Simulation summary

| compound | system | functional | remark | ⁶⁹Ga isotropic hyperfine coupling constant [MHz] | principal hyperfine parameter Aii(⁶⁹Ga), smallest by absolute value [MHz] | ⁶⁹Ga hyperfine tensor eigenvalue of second-largest magnitude [MHz] | ⁶⁹Ga hyperfine coupling Azz (largest-magnitude principal value) [MHz] |
|---|---|---|---|---|---|---|---|
| amorphous GaZnO_x (Ga/Zn = 2/1) | Ga atom (neighbours O at 1.79, 1.83 and 1.89 Å; H at 1.66 Å; nearest metal Zn at 3.05 Å; 1.66 Å from the defect) at an O vacancy holding one H (charge 0; as H on metal; the missing O was bonded to 3 Ga; nearest metals Ga at 1.7 Å, Ga at 2.0 Å, Ga at 2.0 Å, Zn at 3.5 Å and Ga at 3.5 Å) | DFT-r2SCAN | not checked against measurements; a learned potential made the glass; this method's Ga and In couplings were 30 to 70% too small in two measured radicals; the isotropic part lacks core polarization; this form is never the stable one in HSE06 | 541 | 505 | 509 | 609 |